Simulation summary

PdF4 in R-3 by r2SCAN meta-GGA → density 4.68 g/cm³, cohesive energy 2.81 eV/atom
Ca2MnOsO6 in P21/c by r2SCAN+U, by a search for non-collinear orders → net moment with spins free to turn 0.00 μB per formula unit
CsRb2In6 in Imma by r2SCAN meta-GGA → volume 34.9 Å³ per atom
C5H4 in P21/m, (20-1) surface by r2SCAN+rVV10 → surface energy 0.17 J/m²
Ti2Co3RhSn2 in Pn-3m, double counting: fixed, bands: r2scan, kelvin: 600 by r2SCAN+DMFT at 600 K with a fixed double counting → magnetic ions' share of the states at the poorer edge of the gap by DMFT, taken as 0 if there is no gap or a wide band sets it 0.00 %
TiFeCoGe in F-43m, double counting: fixed, bands: pbesol, kelvin: 600 by PBEsol+DMFT at 600 K with a fixed double counting → magnetic ions' share of the states at the poorer edge of the gap by DMFT, taken as 0 if there is no gap or a wide band sets it 0.00 %
MgZrN2 in I41/amd by AFQMC on cohesion (with the RPA's size correction) → cohesive energy by AFQMC 5.92 eV per atom, share of the cohesive energy that comes from correlation 40 %
Sc2GaTiO5 in P21/m by r2SCAN+U → volume 12.1 Å³ per atom
Fe5Pt2 in R-3m by r2SCAN meta-GGA → net magnetic moment 2.28 μB per atom
Hf3O4 in Cmc21 by r2SCAN meta-GGA → density 10.32 g/cm³, energy above competing phases 79 meV/atom, cohesive energy 7.54 eV/atom, states at Fermi level 0.11 per eV per atom
YNiSi in P-6m2 by r2SCAN meta-GGA → density 5.35 g/cm³, energy above competing phases 27 meV/atom, cohesive energy 5.29 eV/atom, states at Fermi level 0.87 per eV per atom
Mn4BeAlB4 in Pmmm by r2SCAN meta-GGA → shear modulus 147 GPa, Young's modulus 326 GPa
Mn3CoPd2 in P4/mmm by r2SCAN meta-GGA → volume 14.0 Å³ per atom
RhGe4 in P3121 by r2SCAN meta-GGA → bulk modulus 109 GPa
AlRuO4 in P2/c by r2SCAN meta-GGA → computed band gap 0.74 eV
Zr3Ti2Mn3 in P6/mmm by PET-OMat, harmonic, on a structure that the potential relaxed and DFT didn't → lowest optical phonon at Γ (negative if imaginary) by a learned potential 33 cm⁻¹, highest phonon at Γ without the LO shift by a learned potential 302 cm⁻¹, lowest phonon among the waves that double the cell (negative if imaginary) by a learned potential 17 cm⁻¹, most imaginary phonon (negative, or 0 if there is none) by a learned potential 0 cm⁻¹, top of the phonon spectrum by a learned potential 315 cm⁻¹, mean phonon frequency by a learned potential 176 cm⁻¹